Computed values

Q: What does r2SCAN+D3(BJ)-ATM give for CdBeSe2 in Pmn2_1, no. 31?
A: The static dielectric constant is 9.